Computed values

HSEsol run on fcc gold, iridium at a substitutional site, 1 in 27 (remark: doubtful) finished: N(E) within ~0.4 eV of EF = 0.210 states/eV per atom
HSE06 run on CrRu3 in P-6m2, No. 187 finished: N(E) within ~0.4 eV of EF = 0.763 states/eV per atom